gaseous TiCp2Cl⁺, cation of: chlorobis(cyclopentadienyl)titanium | ωB97M-V//ωB97X-D3(BJ) | ground-state spin multiplicity 1
amorphous In-Zn oxide (In:Zn = 1:1), O atom (bonded to 2 In and 2 Zn; to 3 In and 1 Zn without the defect; 2.25 Å from the defect) at an O vacancy holding two H (charge 0; as two H on metals; the missing O was bonded to 2 In and 1 Zn; nearest metals Zn at 1.9 Å, In at 2.0 Å, In at 2.1 Å, In at 3.1 Å and In at 3.4 Å) | r²SCAN (remark: not checked against measurements; a learned potential made the glass; includes a lasting rearrangement of the glass; with the core hole its sign may differ) | initial-state O 1s binding-energy shift (relative to its element's mean in the defect-free film) 0.09 eV | initial-state O 1s binding-energy shift (relative to the same atom without the defect) 0.11 eV